Computed values

amorphous Ga2O3, O atom (bonded to 3 Ga at 1.85 to 1.96 Å), defect-free, melt-quenched sample 4 by HSE06 on r²SCAN geometries (remark: such values missed their lab check; a learned potential made the glass) → nuclear quadrupole coupling constant C_Q of ¹⁷O 6.05 MHz
a-InGaO (In:Ga = 2:1), O atom (bonded to 3 In; 2.67 Å from the defect) at an O vacancy holding two H (charge +2; as one H on metal and a hydroxyl; the missing O was bonded to 3 In and 1 Ga; nearest metals In at 2.1 Å, Ga at 2.1 Å, In at 2.4 Å, In at 2.6 Å and In at 3.3 Å) by HSE06 on r²SCAN geometries (remark: such values missed their lab check; a learned potential made the glass) → nuclear quadrupole coupling constant C_Q of ¹⁷O 5.12 MHz
a-InGaZnO4 (cooling rate 270 K/ps), O atom (bonded to 2 In and 2 Ga; 2.54 Å from the defect) at an O vacancy holding one H (charge +1; as H on metal; the missing O was bonded to 2 In and 2 Ga; nearest metals Ga at 1.9 Å, In at 2.2 Å, Ga at 2.6 Å, In at 2.8 Å and In at 3.5 Å) by r2SCAN meta-GGA (remark: such values missed their lab check; a learned potential made the glass) → nuclear quadrupole coupling constant C_Q of ¹⁷O 1.73 MHz, asymmetry η_Q of the quadrupole coupling tensor 0.84
non-crystalline In–Ga–Zn oxide with [In]:[Ga]:[Zn] = 1:3:6, O atom (bonded to 2 Ga and 1 Zn; to 1 In, 2 Ga and 1 Zn without the defect; 2.98 Å from the defect) at interstitial H (charge -1; as a hydroxyl; nearest metals Ga at 2.3 Å, Zn at 2.4 Å, Zn at 2.5 Å, Zn at 2.6 Å and Zn at 2.6 Å) by LAK on r²SCAN geometries (remark: such values missed their lab check; a learned potential made the glass; metals trap two of the electrons, and in HSE06 such forms are almost never as stable as charge +1; includes a lasting rearrangement of the glass) → nuclear quadrupole coupling constant C_Q of ¹⁷O 3.01 MHz
amorphous In-Ga-Zn oxide (In:Ga:Zn = 2:1:1), O atom (bonded to 3 In and 1 Zn; 3.83 Å from the defect) at interstitial H (charge +1; as a hydroxyl; nearest metals Ga at 2.5 Å, Zn at 2.6 Å, In at 2.7 Å, Zn at 2.8 Å and In at 3.0 Å) by HSE06 on r²SCAN geometries (remark: such values missed their lab check; a learned potential made the glass; includes a lasting rearrangement of the glass; the sign means little, as η is near 1) → nuclear quadrupole coupling constant C_Q of ¹⁷O 1.75 MHz
non-crystalline In–Ga–Zn oxide with [In]:[Ga]:[Zn] = 2:1:3, O atom (neighbours Ga at 1.86 Å (which has 4 O), Zn at 2.10 Å (4 O), Zn at 2.19 Å (4 O), In at 2.19 Å (5 O); 2.37 Å from the defect) at an O vacancy (charge 0; the missing O was bonded to 2 In, 1 Ga and 1 Zn; nearest metals In at 1.9 Å, In at 2.2 Å, Ga at 2.4 Å, Zn at 3.0 Å and Zn at 3.4 Å) by r2SCAN meta-GGA (remark: such values missed their lab check; a learned potential made the glass; includes a lasting rearrangement of the glass) → nuclear quadrupole coupling constant C_Q of ¹⁷O -1.84 MHz, asymmetry η_Q of the quadrupole coupling tensor 0.77
non-crystalline In–Ga–Zn oxide with [In]:[Ga]:[Zn] = 2:1:2, O atom (bonded to 2 In and 1 Zn; 2.84 Å from the defect) at an O vacancy (charge 0; the missing O was bonded to 3 In and 1 Ga; nearest metals Ga at 1.8 Å, In at 2.0 Å, In at 2.4 Å, In at 2.5 Å and Ga at 3.5 Å) by LAK on r²SCAN geometries (remark: such values missed their lab check; a learned potential made the glass) → nuclear quadrupole coupling constant C_Q of ¹⁷O 5.46 MHz
a-InZnO (In:Zn = 1:3), O atom (bonded to 1 In and 3 Zn; 2.67 Å from the defect) at interstitial H (charge -1; as H on metal; nearest metals Zn at 1.6 Å, Zn at 1.9 Å, In at 2.9 Å, Zn at 3.0 Å and Zn at 3.0 Å) by HSE06 on r²SCAN geometries (remark: such values missed their lab check; a learned potential made the glass; usually not the lowest form at this charge) → nuclear quadrupole coupling constant C_Q of ¹⁷O -2.83 MHz